According to r2SCAN, BaSr2CaRh (P4/mmm, tetragonal) has a dip position in the reflection spectrum of 630 nm and a reflectance R(λ_dip) of 46 %.
At the r2SCAN level, YSc2Au6 (C2/m) shows a ρ × λ (worst axis) of 22.7 ×10⁻¹⁶ Ω m².
At the r2SCAN level, KAg2PSeS3 (Cm, monoclinic) shows an E_hull of 4 meV atom⁻¹, an E_coh of 3.24 eV per atom and a density of 4.07 g/cc.
At the r2SCAN level, Y2IrCu3Ge4 (P-4m2, tetragonal) shows a shear modulus of 36.3 GPa, an elastic modulus of 98.9 GPa, a Poisson ratio (ν) of 0.36, a density of 8.32 g/cc, a bulk modulus −V(∂P/∂V) of 120 GPa and a Ranganathan–Ostoja-Starzewski anisotropy index of 0.06.